With r²SCAN+rVV10, we obtain for KPt2Se3 in R-3m an E_form of -0.71 eV/atom.